Computed values

compound & space group & system & theory & remark & result \\
\hline
RhPt5 & Cmmm & (100) surface, 3.9 Å film & DFT-HSE06 & - & work function 5.76 eV \\
trigonal BSe & P-3m1 & - & r2SCAN+D4 & - & volume 16.5 Å³/atom \\
(110) monoclinic Ni3Te2Se4 surface & C2/m & t_film = 14.4 Å & HSEsol & - & density of states within about 0.2 eV of the Fermi level 0.443 states/eV per atom \\
rhombohedral LiCaCl3 & R3c & Li_Ca⁰ defect, 40 atoms per supercell, pure elements as reference & AM05 & doubtful: it includes the strain energy of another functional's geometry & formation energy 4.85 eV \\
(100) monoclinic IrCo7Ni2 surface & C2/m & t_film = 6.2 Å & DFT-PBEsol & - & work function 4.59 eV \\
orthorhombic Ba2Cu4SnGe3 & C222 & Bi_Ge defect (4-fold site), 1 in every 9 substituted & DFT-r2SCAN & - & substitution energy -0.03 eV \\
monoclinic Ge3Se4 & C2/m & - & OFR2 & - & density of states within about 0.2 eV of the Fermi level 0.344 states/eV per atom \\
monoclinic NbMoS3Se & Cm & two-dimensional structure, 1 monolayer & HSE06+D3(BJ) & doubtful: this k-mesh is coarse for a metal & electron affinity 5.76 eV \\
trigonal HfNb2C3 & P-3m1 & - & MACE-MPA-0 (machine-learned potential) & - & shear modulus (Hill average) 184.2 GPa; Young's modulus (Hill average) 461.4 GPa; elastic constant C11 539.4 GPa; elastic constant C12 174.0 GPa; elastic constant C13 207.2 GPa; elastic constant C33 538.6 GPa \\
Cu4Ge2S2TeSe3 & P1 & - & PET-OMat-S (machine-learned potential) & - & bulk modulus 61 GPa \\
alpha-YSF & P4/nmm & (100) surface, 20.5 Å film & SG4 & - & ionization potential 5.42 eV \\
CeNbO4 & I41/a & (001) surface, 11.2 Å film & DFT-r2SCAN & - & magnetic moment 0.17 μB/atom \\
(110) tetragonal ordered MgIn0.8Al0.2 surface & P4/mmm & t_film = 4.5 Å & DFT-PBEsol & doubtful & density of states within about 0.2 eV of the Fermi level 0.554 states/eV per atom \\
orthorhombic La2Zn3Ga4Sn & C222 & Al_Ga defect (site 2 of 3), 1 in every 12 substituted & GAM & doubtful: it includes the strain energy of another functional's geometry & substitution energy 0.48 eV \\
YScPd & Pnma & (001) surface, 8.3 Å film & DFT-PBEsol & - & work function 2.91 eV \\
trigonal Sc3Cu3SeS5 & P31m & - & DFT-PBEsol & - & mean electronic relative permittivity 11.43; long-wavelength refractive index (mean over directions) 3.381 \\